Calculated properties

Fr2KYBr6 (110) (Fm-3m), 8.2-Å-thick slab by PBEsol → surface energy 0.11 J/m2
TiNb2CN2 (110) (I4/mmm), 6.5-Å-thick slab by rev-vdW-DF2 (remark: doubtful: it includes the strain energy of another functional's geometry) → surface energy 1.84 J/m2
Cr2MoCo5 (Cmmm) by PET-OMat-S (machine-learned potential) → volume 11.3 Å³/atom
Sc5Pd2As (Fmmm), neutral Sc vacancy defect (11-fold site), supercell of 32 atoms by r2SCAN → mean outward shift of the defect site's first shell of neighbours -0.090 Å, largest shift of a host atom 0.602 Å
Ru4Sb3AsS4 (P1) by evGW@r2SCAN → calculated band gap 1.53 eV
MgZr3Co2 (110) (P4/mmm), 4.3-Å-thick slab by PBEsol → magnetic moment 0.00 μB/atom
VMo (Fd-3m), neutral Mo vacancy, 32-atom cell by OFR2 → density of states within about 0.4 eV of the Fermi level 1.021 states/eV per atom
InAlPAs (Pmm2) by LDA → calculated band gap 1.00 eV
Sb12P2Se14Te7 (P1), pair arrangement: intermediate by TM (remark: doubtful: it includes the strain energy of another functional's geometry) → interaction energy of the pair (negative for attraction) 0.062 eV
Pt2NiAl3 (P-4m2), Ga at the Pt position, 1-in-8 replacement by r2SCAN+rVV10 → density of states within about 0.4 eV of the Fermi level 0.505 states/eV per atom
CuAlSSe (Cc), (010) surface, 11.5 Å film by LDA → ionization potential 5.66 eV
SrTl (110) (Pm-3m), 17.0-Å-thick slab by HSE06 → work function 2.96 eV
Cr3Si-type Mo3Sn, Pt at the Mo position, 1-in-24 replacement by r2SCAN+D3(BJ)-ATM+SOC → density of states within about 0.4 eV of the Fermi level 0.595 states/eV per atom
Na2CuF4 (010) (P21/c), 4.6-Å-thick slab by r2SCAN → ionization potential 6.18 eV
TiGeTe6 (C2/m) by HSE06+D3(BJ) → calculated smallest direct gap 0.751 eV, hole mass (harmonic mean over directions) 0.373 m_e
Mg2NiO3 (P-3m1), neutral Mg vacancy defect, supercell of 54 atoms by r2SCAN → calculated widest gap near the Fermi level 1.713 eV, calculated gap between filled and empty levels 0.067 eV
LaNiGe3 (I4mm), Sb at the Ge position (5-fold site), 1-in-15 replacement by MACE-MPA-0 (machine-learned potential) → substitution energy 0.34 eV
YAuSi (10-10) (P-62m), 12.0-Å-thick slab by TM → work function 2.93 eV
In2Al3P5 (11-20) (R3m), 4.0-Å-thick slab by revTPSS → electron affinity 3.61 eV
Ge7Si4C (Cm), neutral H in an interstitial position, supercell of 36 atoms by PBEsol → density of states within about 0.4 eV of the Fermi level 0.118 states/eV per atom
Ba2MgAu, (110) film, about 8 Å thick (on the ordered crystal's own axes), with Ni for the outermost Au by PBEsol → density of states within about 0.2 eV of the Fermi level 1.078 states/eV per atom
MgTiNi (P4/nmm) by PET-OMat-S (machine-learned potential) → elastic constant C44 50.61 GPa, Poisson's ratio (Hill average) 0.257, longitudinal speed of sound in a polycrystal 5.274 km/s, transverse speed of sound in a polycrystal 3.016 km/s, elastic Debye temperature 397.1 K
Y6AuSe5 (010) (C2/m), 18.2-Å-thick slab by vdW-DF-C09 → work function 2.71 eV
ζ′-Au5Sn, Cu at the Au position (next to 10 Au and 2 Sn), 1-in-20 replacement by LDA (remark: doubtful: it includes the strain energy of another functional's geometry) → substitution energy 0.17 eV